Calculated properties

r2SCAN with HSE06 band edges gives As at an interstitial site in cubic ZnSe (in the growth that favours it most, with chemical potentials relative to the elements of 0 eV for As) (remark: a lower state may be missing; the guest may have taken a host atom's site; an unsure finite-size correction; not checked against measurements) an E_f(q = +3, EF = E_VBM) of 1.67 eV.